First-principles data

Within PBEsol on HSE06 geometries, a carbon–carbon defect pair (C_{N}–C_{N}) in wurtzite AlN (P63mc) (charge +3, spin 1/2, about Cs symmetry, nucleus: Al with 4 N at 1.87 to 1.91 Å, 3.8 Å from the atom with the most spin, mean of 2 alike) (remark: the isotropic part lacks core polarization) is found to have an isotropic ²⁷Al hyperfine coupling a of 5.55 MHz and an axial ²⁷Al hyperfine coupling b (A∥ = a + 2b) of 0.46 MHz.